derived from VASP (r2SCAN) and from the RPA on the volume (on r2SCAN's orbitals) gives tetragonal ThAgPO (P4/nmm, #129) a shrinkage by the RPA of 1.2 %. derived from our DFT code (r2SCAN) and from the RPA on the volume (on r2SCAN's orbitals) predicts that monoclinic LiAs (P2₁/c, #14) has a shrinkage by the RPA of 1.1 %.